Calculated properties

Task: estimate the r2SCAN+U result for Mn4Nb2O9 (P-3c1).
Answer: Mn root mean square displacement (1D RMSD) at 0 K 0.045 Å, Nb root mean square displacement (1D RMSD) at 0 K 0.034 Å and O root mean square displacement (1D RMSD) at 0 K 0.057 Å

Task: estimate the DFT-r2SCAN result for wollastonite-type calcium metagermanate.
Answer: Ca root mean square displacement (1D RMSD) at 0 K 0.048 Å, Ge root mean square displacement (1D RMSD) at 0 K 0.036 Å and O root mean square displacement (1D RMSD) at 0 K 0.062 Å

Task: estimate the DFT-r2SCAN result for ScCrS3 (R-3).
Answer: Sc root mean square displacement (1D RMSD) at 0 K 0.046 Å, Cr root mean square displacement (1D RMSD) at 0 K 0.041 Å and S root mean square displacement (1D RMSD) at 0 K 0.050 Å

Q: What does r2SCAN+U give for Mn3Na2Cl8 (No. 166)?
A: The Na root mean square displacement (1D RMSD) at 0 K is 0.077 Å, the Mn root mean square displacement (1D RMSD) at 0 K is 0.053 Å and the Cl root mean square displacement (1D RMSD) at 0 K is 0.061 Å.

Q: What does r2SCAN+rVV10 give for CeSe2S (No. 11)?
A: The Ce root mean square displacement (1D RMSD) at 0 K is 0.036 Å, the Se root mean square displacement (1D RMSD) at 0 K is 0.049 Å and the S root mean square displacement (1D RMSD) at 0 K is 0.052 Å.

Task: estimate the DFT-r2SCAN result for KB3H8 (potassium octahydrotriborate) (No. 11).
Answer: K root mean square displacement (1D RMSD) at 0 K 0.077 Å, B root mean square displacement (1D RMSD) at 0 K 0.086 Å and H root mean square displacement (1D RMSD) at 0 K 0.162 Å

Task: estimate the DFT-r2SCAN result for epsilon-magnesium hydroxyphosphate.
Answer: Mg root mean square displacement (1D RMSD) at 0 K 0.051 Å, H root mean square displacement (1D RMSD) at 0 K 0.142 Å, P root mean square displacement (1D RMSD) at 0 K 0.039 Å and O root mean square displacement (1D RMSD) at 0 K 0.058 Å

Q: What does r2SCAN+U give for SrLaNiRuO6 (Pc)?
A: The Sr root mean square displacement (1D RMSD) at 0 K is 0.040 Å, the La root mean square displacement (1D RMSD) at 0 K is 0.035 Å, the Ni root mean square displacement (1D RMSD) at 0 K is 0.038 Å, the Ru root mean square displacement (1D RMSD) at 0 K is 0.029 Å and the O root mean square displacement (1D RMSD) at 0 K is 0.058 Å.

Q: What does DFT-r2SCAN give for HfFe2Si2 (Pbcm)?
A: The Hf root mean square displacement (1D RMSD) at 0 K is 0.029 Å, the Fe root mean square displacement (1D RMSD) at 0 K is 0.039 Å and the Si root mean square displacement (1D RMSD) at 0 K is 0.046 Å.

Q: What does DFT-r2SCAN give for TaSr2N3 (No. 15)?
A: The Sr root mean square displacement (1D RMSD) at 0 K is 0.042 Å, the Ta root mean square displacement (1D RMSD) at 0 K is 0.028 Å and the N root mean square displacement (1D RMSD) at 0 K is 0.062 Å.

Task: estimate the DFT-r2SCAN result for Al3InAs4 (No. 215).
Answer: In root mean square displacement (1D RMSD) at 0 K 0.040 Å, Al root mean square displacement (1D RMSD) at 0 K 0.052 Å and As root mean square displacement (1D RMSD) at 0 K 0.041 Å

Task: estimate the DFT-r2SCAN result for KCrSe2 (R-3m).
Answer: K root mean square displacement (1D RMSD) at 0 K 0.061 Å, Cr root mean square displacement (1D RMSD) at 0 K 0.043 Å and Se root mean square displacement (1D RMSD) at 0 K 0.041 Å